Calculated properties

| formula | symmetry | method | remark | energy of mixing ΔE_mix (reference states: MgMnSi and MgMnGe, both in space group P4/nmm) [meV/atom] |
|---|---|---|---|---|
| Mg2Mn2SiGe | Imma | DFT-LDA | not the ground state; doubtful: it includes the strain energy of another functional's geometry | 28.73 |